Calculations on Hf2FeSi in Cmcm with HSE06 hybrid DFT (remark: doubtful: it includes the strain energy of another functional's geometry) yield a ΔHf of -0.42 eV/atom. With LAK, we obtain for Sn2Ta2O7 in C2/m, #12 (remark: doubtful: it includes the strain energy of another functional's geometry) a ΔHf of -2.49 eV/atom. Calculations on PtPd2Ga in P4/mmm, #123 with RPA@r2SCAN yield a ΔHf of -0.50 eV/atom. With PET-OMat-S (machine-learned potential), we obtain for Nb4Cd3 in I4/mmm a ΔHf of 0.22 eV/atom. Calculations on Rb2SrCdSb2 in P-4m2 with MS2 yield a ΔHf of -0.60 eV/atom. With DFT (PBEsol), we obtain for W4Cr3ReSn4 in Amm2 a ΔHf of 0.08 eV/atom. Calculations on CdGa2HfO6 in P-6m2 with SevenNet-0 (machine-learned potential) yield a ΔHf of -1.78 eV/atom. Calculations on ordered InSe1.25S0.75 in Cm, #8 (ordering with Cm symmetry, 52% of pairs unlike) with r2SCAN meta-GGA (remark: doubtful: it includes the strain energy of another functional's geometry) yield a ΔHf of -0.53 eV/atom.